4H-SiC (P63mc), S on C's site next to a vacancy of Si, 4H polytype, charge +1, spin 3/2, on the hexagonal site of Si and the quasi-cubic site of C, about Cs symmetry, nucleus: S with 3 Si at 2.19 to 2.20 Å, part of the defect, 3.01 Å from the atom with the most spin / PBEsol on HSE06 geometries (remark: a state with opposed spins is lower; the ground state is unsure) / ³³S quadrupolar coupling constant C<sub>Q</sub> 5.89 MHz / spin-up minus spin-down electron count in the atom's Voronoi cell 0.120 electrons